Computed values

formula, symmetry, system, functional, remark, result
SnGeSSe3, P3m1, "neutral S-on-Sn antisite (next to 3 S and 3 Se), 36-atom cell", r2SCAN+rVV10, -, calculated largest energy gap near the Fermi level 0.325 eV; calculated energy of the lowest unoccupied state relative to the highest occupied state 0.325 eV
Cu₂Ni₃Co, P3̄m1, "(0001) surface plane, film thickness 6.1 Å", PET-OMat-S (machine-learned potential), -, surface formation energy 2.14 J/m²
Zn₇Ti₃Sc₃, R3m, -, MACE-MPA-0 (machine-learned potential), -, shear modulus (VRH average) 36.93 GPa; Young's modulus E in the Hill approximation 96.58 GPa; highest zone-center phonon frequency of the computed cell 214.7 cm^-1; formation energy referenced to the R3̄m phases of Sc₆Zn₇ and Ti₆Zn₇ 35.75 meV/atom; ν_VRH 0.308; polycrystalline longitudinal elastic wave velocity v_l 4.879 km/s
PdCuTa₃, Fmm2, -, PBEsol, doubtful: it relaxed to a cell whose proportions differ from the given one's by over 8%, atomic volume 15.8 A^3/atom